Computed values

Crystal	Symmetry	Theory	Voigt–Reuss–Hill shear modulus [GPa]	Hill-averaged Young's modulus [GPa]	Elastic stiffness coefficient c11 [GPa]	Elastic stiffness coefficient c12 [GPa]	Elastic stiffness coefficient c13 [GPa]	Elastic stiffness coefficient c33 [GPa]
Mo₃NbTa₂	P4/mmm	PET-OMat-S (machine-learned potential)	58.17	160.3	343.8	155.3	155.5	345.1